Computed values

| Compound | Space group | System | Functional | Computed direct band gap [eV] |
|---|---|---|---|---|
| Lu2YN3 | Immm | (010) surface, 4.8 Å film | PBEsol | 0.388 |
| BiSbTe3 | P2/m | isolated sheet, 1 ML | HSE06@PBE | 1.394 |